Crystal & Space group & Theory & Remark & Net moment [μB per atom] \\
\hline
MnNi4Sb & F-43m & r²SCAN & - & 0.85 \\
C$_2$N$_2$S & No. 63 & r2SCAN+D4 & - & 0.00 \\
LuI3 & R-3 & HSE06+D3 & - & 0.00 \\
Ni$_3$SnN & No. 221 & r2SCAN+rVV10 & - & 0.00 \\
KMgBi & P4/nmm & HSE06 & - & 0.00 \\
LB4 & No. 110 & HSE06 & - & 0.00 \\
K2VCl6 & I4/mmm & r2SCAN+U & the magnetic order is undecided & 0.11 \\
B2 TiRh & No. 221 & PBE & - & 0.00 \\
K$_2$AgFeCl$_6$ & No. 14 & r2SCAN+U+rVV10 & - & 0.00 \\
Na$_2$CoO$_3$ & No. 12 & r2SCAN+U & - & 0.00 \\
RbSrPt4 & Cmmm & LDA & - & 0.00 \\
Cs$_2$LiInF$_6$ & No. 225 & r²SCAN & - & 0.00 \\
BaUTiO$_6$ & No. 14 & r2SCAN+U & - & 0.00 \\
Li$_2$EuBO$_4$ & No. 121 & r²SCAN & - & 0.75 \\
NaCuMnTe$_2$ & No. 194 & r²SCAN & - & 0.00 \\
LiDySb2 & P4/nmm & r²SCAN & 4f moments left out & 0.00 \\
nickel(II) metavanadate & No. 12 & r2SCAN+U & the magnetic order is undecided & 0.00 \\
CrCoSiP & No. 4 & r²SCAN & - & 0.00 \\
NaCaN & F-43m & r²SCAN & - & 0.00 \\
P$_2$BrCl$_7$ & No. 4 & r2SCAN+D4 & - & 0.00 \\
CoRuP & No. 62 & r2SCAN+rVV10 & - & 0.55 \\
BaCdSe$_2$ & No. 62 & r2SCAN+rVV10 & - & 0.00 \\
PtSn2S6 & P-31m & r2SCAN+rVV10 & - & 0.00 \\
KB2F7 & R-3m & PBE0 & - & 0.00 \\
Ag$_2$TeBr$_6$ & No. 148 & r2SCAN+D4 & - & 0.00 \\
LiFe$_3$N & No. 221 & r²SCAN & - & 1.59 \\
Ti$_3$Ta$_3$P$_2$ & No. 42 & PBE & - & 0.00 \\
BaZn$_2$Si$_2$ & No. 139 & r2SCAN+rVV10 & - & 0.00 \\
NaCr$_2$S$_4$ & No. 12 & PBE & - & 0.00 \\
CsAg$_2$GaF$_6$ & No. 146 & r2SCAN+rVV10 & - & 0.00 \\
KAgS & No. 63 & r²SCAN & - & 0.00 \\
Gd$_2$Pd$_5$Ag & No. 123 & r²SCAN & - & 0.00 \\